Crystal; Space group; Theory; Result
Ba4OI6; P63mc; r2SCAN+rVV10; "rms displacement along one axis at 298 K (Ba) 0.129 Å; rms displacement along one axis at 298 K (O) 0.120 Å; rms displacement along one axis at 298 K (I) 0.145 Å"
Zn4P6ON12; I-43m; r2SCAN; "rms displacement along one axis at 298 K (Zn) 0.072 Å; rms displacement along one axis at 298 K (P) 0.052 Å; rms displacement along one axis at 298 K (O) 0.072 Å; rms displacement along one axis at 298 K (N) 0.065 Å"
HgLi2Br4; I-4; r2SCAN+rVV10; "rms displacement along one axis at 298 K (Li) 0.205 Å; rms displacement along one axis at 298 K (Hg) 0.209 Å; rms displacement along one axis at 298 K (Br) 0.188 Å"
Cs3RbCl4; Cmmm; r2SCAN+rVV10; "rms displacement along one axis at 298 K (Cs) 0.180 Å; rms displacement along one axis at 298 K (Rb) 0.179 Å; rms displacement along one axis at 298 K (Cl) 0.187 Å"
Mn3Nb6O11; P-3m1; r2SCAN+U; "rms displacement along one axis at 298 K (Mn) 0.075 Å; rms displacement along one axis at 298 K (Nb) 0.054 Å; rms displacement along one axis at 298 K (O) 0.072 Å"
Mo4MnK4O15; P-3; r2SCAN+U; "rms displacement along one axis at 298 K (K) 0.146 Å; rms displacement along one axis at 298 K (Mn) 0.100 Å; rms displacement along one axis at 298 K (Mo) 0.095 Å; rms displacement along one axis at 298 K (O) 0.126 Å"
AlCaLiF6 (LiCAF); -; r2SCAN; "rms displacement along one axis at 298 K (Li) 0.117 Å; rms displacement along one axis at 298 K (Ca) 0.087 Å; rms displacement along one axis at 298 K (Al) 0.080 Å; rms displacement along one axis at 298 K (F) 0.107 Å"
K3OI; Pm-3m; r2SCAN+rVV10; "rms displacement along one axis at 298 K (K) 0.156 Å; rms displacement along one axis at 298 K (O) 0.117 Å; rms displacement along one axis at 298 K (I) 0.146 Å"
K4Re2OCl10; I4/mmm; r2SCAN+rVV10; "rms displacement along one axis at 298 K (K) 0.181 Å; rms displacement along one axis at 298 K (Re) 0.111 Å; rms displacement along one axis at 298 K (O) 0.122 Å; rms displacement along one axis at 298 K (Cl) 0.152 Å"
IrMnSrO6; P312; r2SCAN+U; "rms displacement along one axis at 298 K (Sr) 0.088 Å; rms displacement along one axis at 298 K (Mn) 0.070 Å; rms displacement along one axis at 298 K (Ir) 0.066 Å; rms displacement along one axis at 298 K (O) 0.090 Å"
normal spinel SnMg2O4; -; r2SCAN; "rms displacement along one axis at 298 K (Mg) 0.070 Å; rms displacement along one axis at 298 K (Sn) 0.060 Å; rms displacement along one axis at 298 K (O) 0.073 Å"
Ba3CaRhO6; R-3c; r2SCAN; "rms displacement along one axis at 298 K (Ba) 0.080 Å; rms displacement along one axis at 298 K (Ca) 0.076 Å; rms displacement along one axis at 298 K (Rh) 0.061 Å; rms displacement along one axis at 298 K (O) 0.087 Å"
Ca2SrO3; P-3m1; r2SCAN; "rms displacement along one axis at 298 K (Sr) 0.071 Å; rms displacement along one axis at 298 K (Ca) 0.074 Å; rms displacement along one axis at 298 K (O) 0.080 Å"
Pt3O4; Pm-3n; r2SCAN; "rms displacement along one axis at 298 K (Pt) 0.057 Å; rms displacement along one axis at 298 K (O) 0.093 Å"
BiCoZr; F-43m; r2SCAN; "rms displacement along one axis at 298 K (Zr) 0.067 Å; rms displacement along one axis at 298 K (Co) 0.069 Å; rms displacement along one axis at 298 K (Bi) 0.066 Å"
KCs2As; P63/mmc; r2SCAN+rVV10; "rms displacement along one axis at 298 K (Cs) 0.191 Å; rms displacement along one axis at 298 K (K) 0.202 Å; rms displacement along one axis at 298 K (As) 0.156 Å"
Mo3Lu2O12; C2/c; r2SCAN; "rms displacement along one axis at 298 K (Lu) 0.073 Å; rms displacement along one axis at 298 K (Mo) 0.078 Å; rms displacement along one axis at 298 K (O) 0.098 Å"
MnMg2BiO6; R3; r2SCAN+U; "rms displacement along one axis at 298 K (Bi) 0.063 Å; rms displacement along one axis at 298 K (Mg) 0.071 Å; rms displacement along one axis at 298 K (Mn) 0.055 Å; rms displacement along one axis at 298 K (O) 0.074 Å"
ordered Ga0.5Al0.5Sb; R3m; r2SCAN+rVV10; "rms displacement along one axis at 298 K (Ga) 0.107 Å; rms displacement along one axis at 298 K (Al) 0.105 Å; rms displacement along one axis at 298 K (Sb) 0.098 Å"
PtGeS; Pca21; r2SCAN; "rms displacement along one axis at 298 K (Pt) 0.056 Å; rms displacement along one axis at 298 K (Ge) 0.062 Å; rms displacement along one axis at 298 K (S) 0.063 Å"
CoNbP; Pnma; r2SCAN; "rms displacement along one axis at 298 K (Nb) 0.056 Å; rms displacement along one axis at 298 K (Co) 0.061 Å; rms displacement along one axis at 298 K (P) 0.058 Å"
CuCd2P2O8; P-1; r2SCAN; "rms displacement along one axis at 298 K (Cu) 0.088 Å; rms displacement along one axis at 298 K (Cd) 0.095 Å; rms displacement along one axis at 298 K (P) 0.079 Å; rms displacement along one axis at 298 K (O) 0.102 Å"
Li2MnS2O8; P21/c; r2SCAN+U; "rms displacement along one axis at 298 K (Li) 0.127 Å; rms displacement along one axis at 298 K (Mn) 0.096 Å; rms displacement along one axis at 298 K (S) 0.087 Å; rms displacement along one axis at 298 K (O) 0.115 Å"
K2TeO3; P-3; r2SCAN; "rms displacement along one axis at 298 K (K) 0.146 Å; rms displacement along one axis at 298 K (Te) 0.115 Å; rms displacement along one axis at 298 K (O) 0.164 Å"
tetragonal MgBa2Si2O7; -; r2SCAN; "rms displacement along one axis at 298 K (Ba) 0.085 Å; rms displacement along one axis at 298 K (Mg) 0.079 Å; rms displacement along one axis at 298 K (Si) 0.071 Å; rms displacement along one axis at 298 K (O) 0.094 Å"
Au2HgF8; P4/mcc; r2SCAN; "rms displacement along one axis at 298 K (Hg) 0.111 Å; rms displacement along one axis at 298 K (Au) 0.112 Å; rms displacement along one axis at 298 K (F) 0.153 Å"
ZrBaNaF7; Pnma; r2SCAN; "rms displacement along one axis at 298 K (Na) 0.123 Å; rms displacement along one axis at 298 K (Ba) 0.095 Å; rms displacement along one axis at 298 K (Zr) 0.085 Å; rms displacement along one axis at 298 K (F) 0.117 Å"
Ca3P2; Ia-3; r2SCAN+rVV10; "rms displacement along one axis at 298 K (Ca) 0.105 Å; rms displacement along one axis at 298 K (P) 0.102 Å"
FeBiO4; I41md; r2SCAN+U; "rms displacement along one axis at 298 K (Bi) 0.062 Å; rms displacement along one axis at 298 K (Fe) 0.072 Å; rms displacement along one axis at 298 K (O) 0.084 Å"
TiMgTeO6; P-31c; r2SCAN; "rms displacement along one axis at 298 K (Mg) 0.085 Å; rms displacement along one axis at 298 K (Ti) 0.074 Å; rms displacement along one axis at 298 K (Te) 0.060 Å; rms displacement along one axis at 298 K (O) 0.075 Å"
RbSeF5; Pnma; r2SCAN; "rms displacement along one axis at 298 K (Rb) 0.174 Å; rms displacement along one axis at 298 K (Se) 0.146 Å; rms displacement along one axis at 298 K (F) 0.192 Å"
3R-CaGe2; -; r2SCAN; "rms displacement along one axis at 298 K (Ca) 0.096 Å; rms displacement along one axis at 298 K (Ge) 0.087 Å"